DFT results

When the Rh-Ir-Pd compound RhIrPd (space group Pmmn, No. 59) is calculated with r²SCAN, the electric field gradient Vzz at Ir is -1.63 ×10²¹ V/m², the Ir-site field-gradient asymmetry parameter is 0.00, the unsigned quadrupole coupling constant (QCC) of Ir is 32.1 MHz and the frequency of the uppermost Ir NQR line is 16.0 MHz. When Pd(SO₄)₂ (space group C2/m, No. 12) (T/K = 300) is calculated with r²SCAN+rVV10, the median MFP of heat-carrying phonons is 16 nm, the median vg (heat carriers) is 2.7 km s⁻¹ and the median relaxation time of heat-carrying phonons is 4.7 ps. We ran r²SCAN + SOC on CrRuAs (chromium ruthenium arsenide) (space group Pnma, No. 62) and found that its orbital moment μL of Cr for b-axis magnetisation is 0.004 Bohr magnetons and its orbital contribution to the Cr magnetic moment with spins oriented along the a axis is 0.010 Bohr magnetons. We ran r²SCAN on Mg2Ir2Ge3 (space group C2/m) and found that its unsigned quadrupole coupling constant (QCC) of Ir is 111 MHz and its frequency of the uppermost Ir NQR line is 55.4 MHz.